Calculations on Au2InTe4Tl (space group I222) with r2SCAN meta-GGA yield a net spin moment of 0.00 μ_B/atom.
Calculations on B8MoW (space group P-6m2) with r2SCAN meta-GGA yield a net spin moment of 0.00 μ_B/atom.
With r2SCAN meta-GGA, we obtain for NdRhGe3 (space group I4mm) (remark: 4f moments left out) a net spin moment of 0.00 μ_B/atom.
With r2SCAN+U, of the electrons alone, at long wavelengths, we obtain for Cu4O8Ti3 (space group R-3m) a n_max − n_min of 0.108 and a refractive index n of 2.616.
With Boltzmann equation in PET-MAD, on a structure that the potential relaxed and DFT didn't, we obtain for SrCu10O6 (space group P21/c) (temperature: 300) a coherence fraction κC/κL at 300 K (MLIP, BTE) of 41.61 %, a four-phonon scattering rate normalized to the total rate for heat-carrying phonons at 300 K (BTE with MLP force constants) of 14.1 %, a κ-weighted median phonon MFP (MLIP, BTE, 300 K) of 7.5 nm, a MLIP lattice thermal conductivity in the a direction at 300 K from the phonon BTE of 1.25 W/m·K, a κL along b at 300 K (BTE, MLIP) of 0.98 W/m·K and a lattice thermal conductivity κL in the c direction at 300 K from the phonon BTE with a machine learning interatomic potential of 1.01 W/m·K.
Calculations on Ag4CuI5 (space group I-4) with r2SCAN+rVV10 yield a K0 of 35 GPa.
Calculations on Nb2ZnZr3 (space group P4mm) (spin-orbit: if heavy) with r2SCAN with the coupling to phonons yield a Sommerfeld coefficient γ (r2SCAN, SOC-corrected where applicable) of 26.08 mJ/(mol K²).
Calculations on BMg3N3 (space group P63/mmc) with r2SCAN+rVV10 yield a shear elastic modulus of 40 GPa and an E-modulus of 108 GPa.
With r2SCAN+rVV10, we obtain for AsAuTe (space group C2/c) a theoretical electronic band gap of 0.38 eV.
Calculations on SrCaO2 (space group R-3m) with r2SCAN meta-GGA yield a net spin moment of 0.00 μ_B/atom.
With r2SCAN meta-GGA, we obtain for Ti4B2C2O (space group P-3m1) an electrical resistivity of a square nanowire 8 nm wide at 300 K (r2SCAN) of 26.8 μΩ-cm.
Calculations on Ba2O9V3 (space group P21) with r2SCAN+U yield a net spin moment of 0.00 μ_B/atom.
Experiment gives O2Si (amorphous, fused quartz glass) a thermal conductivity of 1.4 W/(m K). With Boltzmann equation in PET-MAD, on a structure that the potential relaxed and DFT didn't, we obtain for O2Si (space group C2/c) (temperature: 300) an average lattice thermal conductivity at 300 K from the Boltzmann transport equation with a machine-learned potential of 6.39 W/m·K, a highest principal lattice thermal conductivity at 300 K from the Peierls–Boltzmann equation with a machine-learned force field of 7.71 W/m·K, a κL along the lowest-κ direction at 300 K (MLIP, BTE) of 5.14 W/m·K, a ratio of maximum to minimum directional lattice thermal conductivity at 300 K from the Boltzmann transport equation with a machine learning interatomic potential of 1.50, a directionally averaged lattice thermal conductivity κL of the isotopically pure crystal at 300 K from the phonon BTE with an ML potential of 6.41 W/m·K and a mean frequency-normalised phonon linewidth at 300 K from MLIP-based Boltzmann transport of 1.50 %.
Calculations on HfO4V (space group C2/m) with Boltzmann equation in r2SCAN+U (remark: without scattering by spins) yield a κ_lat anisotropy ratio (max/min) at 300 K from BTE calculations using r2SCAN with a Hubbard U correction of 1.77, a lattice thermal conductivity along the least conductive direction at 300 K (BTE, r2SCAN+U) of 5.55 W/m·K and an average lattice thermal conductivity at 300 K (r2SCAN+U) of 7.47 W/m·K.
With r2SCAN meta-GGA, we obtain for H5P2Pd12 (space group Pmm2) a net spin moment of 0.00 μ_B/atom.
With HSE06 hybrid DFT, we obtain for Cs2Tl8Al10HfGe9O40 (space group P1) a theoretical min. direct gap of 4.78 eV, a calculated density of 4.49 g cm⁻³ and a formation energy with respect to competing phases of 23 meV/atom.